formula & space group & system & functional & remark & result \\
\hline
Bi atom inserted into amorphous Ta$_{4}$N & - & initial guess: largest voids, structure relaxed, mean across sites & r²SCAN & a learned potential made the glass & Q$_{B}$(Bi) at the TS of the lowest-E$_{a}$ hop -0.76 e; Bader volume of Bi at the transition state of the easiest hop 24.8 Å3; m_Bi at the transition state (TS) of the lowest-barrier hop 0 μ_B; minimum Bi–neighbour separation at the saddle point of the most facile hop 2.66 Å \\
Nb$_{2}$N & P$\bar{3}$1m, no. 162 & substitutional bismuth impurity at the nitrogen site (Bi$_{\mathrm{N}}$), lowest-energy inequivalent site & r²SCAN & - & QTAIM atomic charge q(Bi) -0.96 e; local magnetic moment on Bi 0 μ_B; relaxation volume ΔV$_{rel}$ 28.1 Å3; d$_{min}$(Bi-Nb) 2.58 Å; d$_{min}$(Bi-N) 3.00 Å \\